Calculated properties

PBEsol + defect scattering theory predicts that monoclinic CuAl (space group C2/m, monoclinic) (beta = 125°) (remark: not checked against measurements; this defect holds the excess only above a site fraction of about 3e-03 at 400 °C) has a residual resistivity per at.% excess Al in the dilute limit, with Al_Cu antisites at the 2a Cu site of 2.91 μΩ·cm.
PBEsol + defect scattering theory predicts that cubic Al2La (space group Fd-3m, cubic) (remark: not checked against measurements; this defect holds the excess only above a site fraction of about 4e-11 at 400 °C) has a dilute-limit defect resistivity per 1 at.% Al excess, compensated by off-center Al substituting for La of 35.2 μΩ·cm.
PBEsol + defect scattering theory gives cubic PtAl (space group P213, cubic) (remark: not checked against measurements; this defect holds the excess only above a site fraction of about 3e-07 at 400 °C; only the initial slope, as a whole at.% may add far less; may not be converged with the cell's size) a residual resistivity per at.% excess Al in the dilute limit, with Al_Pt antisite defects of 52.4 μΩ·cm.
RPBE + defect scattering theory predicts that Al5W (space group P6322) (remark: not checked against measurements; only the initial slope, as a whole at.% may add far less) has a residual resistivity per at.% excess Al in the dilute limit, with Al_W antisite defects of 114 μΩ·cm.
RPBE + defect scattering theory gives tetragonal titanium trialuminide (Al3Ti) (space group I4/mmm, tetragonal) (D0_22 structure) (remark: not checked against measurements) a residual resistivity per at.% excess Al in the dilute limit, with Al_Ti antisite defects of 28.6 μΩ·cm and a residual resistivity per at.% excess Ti in the dilute limit, with Ti_Al antisites at the 2b Al site of 7.43 μΩ·cm.
r2SCAN + defect scattering theory gives AuAl (space group P21/m) (cell with β = 92°) (remark: not checked against measurements; this defect holds the excess only above a site fraction of about 3e-05 at 400 °C) a residual resistivity per at.% of excess Al, dilute limit, Al antisites on the 2e Au site whose nearest neighbor is Al at 2.61 Å of 7.73 μΩ·cm.
PBEsol + defect scattering theory predicts that Al3Lu (space group Pm-3m) (remark: not checked against measurements; this defect holds the excess only below a site fraction of about 2e-05 at 400 °C) has a vacancy resistivity per at.% of Al in excess of stoichiometry, dilute limit, for vacant Lu sites of 16.4 μΩ·cm.